Computed values

| Formula | Symmetry | System | Functional | Remark | ΔE_f [eV/atom] |
|---|---|---|---|---|---|
| In2GeSiO7 | C2/m | C2/m order with 0% unlike pairs | r²SCAN | - | -2.20 |
| Al2CS | P3m1 | - | PW91 | doubtful: it includes the strain energy of another functional's geometry | -0.52 |
| Cu3IBr2 | P-3m1 | - | LDA | - | -0.26 |
| VSi | F-43m | - | PBE+D2 | doubtful: it includes the strain energy of another functional's geometry | 1.09 |